{"compound": "strontium calcium nickel carbide Sr2Ca2Ni3C5", "space_group": "#12", "method": "r²SCAN", "V/N [Å^3/atom]": 16.5}
{"compound": "TiMo5Ga2 intermetallic", "space_group": "#115", "method": "r²SCAN", "V/N [Å^3/atom]": 15.2}
{"compound": "AcCdPO", "space_group": "P4/nmm", "method": "r²SCAN", "V/N [Å^3/atom]": 21.3}
{"compound": "Sr3Zn2Bi4 intermetallic", "space_group": "#12", "method": "r2SCAN+rVV10", "V/N [Å^3/atom]": 31.3}
{"compound": "Rh3PtGa4 intermetallic", "space_group": "#139", "method": "r²SCAN", "V/N [Å^3/atom]": 13.9}
{"compound": "Sr2MnNpSe5", "space_group": "Cmc21", "method": "r2SCAN+rVV10", "V/N [Å^3/atom]": 27.0}
{"compound": "CuIn3Sn intermetallic", "space_group": "#12", "method": "r²SCAN", "V/N [Å^3/atom]": 23.4}
{"compound": "LaRuIr2Al4 intermetallic", "space_group": "#166", "method": "r²SCAN", "V/N [Å^3/atom]": 17.4}
{"compound": "tantalum cobalt germanide Ta4CoGe", "space_group": "#124", "method": "r²SCAN", "V/N [Å^3/atom]": 16.1}
{"compound": "Hf2Ni3Ag", "space_group": "P4mm", "method": "r²SCAN", "V/N [Å^3/atom]": 15.0}
{"compound": "thallium thorium chloride Tl2ThCl6", "space_group": "#14", "method": "r2SCAN+rVV10", "V/N [Å^3/atom]": 31.4}
{"compound": "copper chromium hafnium selenide CuCrHfSe4", "space_group": "#74", "method": "r²SCAN", "V/N [Å^3/atom]": 21.7}